## RbCo3O6(010) slab (space group C2/m), film 8.4 angstroms in thickness
DFT-HSE06 results
total magnetic moment per atom: 0.40 μB/atom

## CsCl-type SmTl
r2SCAN+SOC results
total magnetic moment per atom: 2.90 μB/atom

## Co4NiCu2 (space group R3m), (11-20) surface, 4.9 Å film
DFT-PBEsol results
total magnetic moment per atom: 1.09 μB/atom

## Co4Ni5 (space group I4/mmm)
r2SCAN+SOC results
total magnetic moment per atom: 1.20 μB/atom

## Gd2Ge2O7 (space group C2/m)
DFT-HSE06 results
total magnetic moment per atom: 1.27 μB/atom

## MnAu2Ag (space group I-4m2), (100) surface, 8.0 Å film
DFT (LDA) results
total magnetic moment per atom: 1.08 μB/atom

## Ni3AuC (space group R-3m)
DFT-r2SCAN results
total magnetic moment per atom: 0.18 μB/atom

## Ca3CoMnO6 (space group R-3c)
PBEsol+U results
total magnetic moment per atom: 0.55 μB/atom

## Sr2CoPtO6, (100) film, about 8 Å thick, with Se for the outermost O
DFT-r2SCAN results
total magnetic moment per atom: 0.33 μB/atom

## Cr2PdTe6 (space group P-31m)
r2SCAN+rVV10 results
total magnetic moment per atom: 0.59 μB/atom

## VNbO4 (space group I41/a), (001) surface, 5.1 Å film
BEEF-vdW results
total magnetic moment per atom: 0.33 μB/atom

## IrCo3Ni2 (space group P3m1)
DFT (LDA) results
total magnetic moment per atom: 1.01 μB/atom

## MnSnSe4 (space group P2/m)
rVV10 results
total magnetic moment per atom: 0.46 μB/atom

## HfCoPt2(100) slab (space group I4/mmm), film 3.9 angstroms in thickness
DFT-PBEsol results
remark: doubtful
total magnetic moment per atom: 0.34 μB/atom

## Fe3Al2Si (space group P63/mmc), (10-10) surface, 12.4 Å film
DFT-HSE06 results
total magnetic moment per atom: 1.15 μB/atom

## CoNiCu4 (space group R-3m)
DFT-r2SCAN results
total magnetic moment per atom: 0.36 μB/atom

## Fe2Co3Ni2(11-20) slab (space group R3m), film 3.7 angstroms in thickness
DFT-PBEsol results
total magnetic moment per atom: 1.77 μB/atom

## EuAu2Ge2(100) slab (space group I4/mmm), film 4.4 angstroms in thickness
DFT-HSE06 results
total magnetic moment per atom: 1.49 μB/atom

## PuSi (space group Pnma), (001) surface, 8.4 Å film
DFT-PBEsol results
total magnetic moment per atom: 2.93 μB/atom

## TiCoAl2(11-20) slab (space group R-3m), film 4.1 angstroms in thickness
DFT-PBEsol results
total magnetic moment per atom: 0.39 μB/atom

## HfZrVSe6 (space group R3)
r2SCAN+D3(BJ) results
total magnetic moment per atom: 0.13 μB/atom

## Pd2NiAu(11-20) slab (space group R-3m), film 8.3 angstroms in thickness
HSE12s results
total magnetic moment per atom: 0.48 μB/atom

## UPdIn (space group P-62m)
r2SCAN+SOC results
total magnetic moment per atom: 0.83 μB/atom
observed: saturation moment per atom 0.1 μB (ZrNiAl type, single crystal, square-up +-++- structure below 8.5 K, neutron diffraction)

## Na2UI6 (space group R-3), two-dimensional structure, 1L
LDA+U results
total magnetic moment per atom: 0.22 μB/atom

## Ni5Al(010) slab (space group Pmmn), film 11.1 angstroms in thickness
DFT (LDA) results
total magnetic moment per atom: 0.24 μB/atom

## KGdS2(11-20) slab (space group R-3m), film 6.1 angstroms in thickness
HISS results
total magnetic moment per atom: 1.75 μB/atom

## Mg2CuAs2O8(001) slab (space group P-1), film 12.4 angstroms in thickness
DFT-r2SCAN results
total magnetic moment per atom: 0.08 μB/atom

## ScCoCuIn(110) slab (space group F-43m), film 6.6 angstroms in thickness
DFT-PBEsol results
total magnetic moment per atom: 0.00 μB/atom

## CsCo3O6 (space group C2/m)
DFT-r2SCAN results
total magnetic moment per atom: 0.20 μB/atom

## Fe4Rh5Zn (space group P4/mmm), (110) surface, 6.3 Å film
DFT-PBEsol results
total magnetic moment per atom: 1.69 μB/atom

## Na2CrF4(010) slab (space group P2_1/c), film 14.0 angstroms in thickness
vdW-DF-C09 results
total magnetic moment per atom: 0.57 μB/atom

## NiAgCu5 (space group R3m)
r2SCAN+rVV10 results
total magnetic moment per atom: 0.05 μB/atom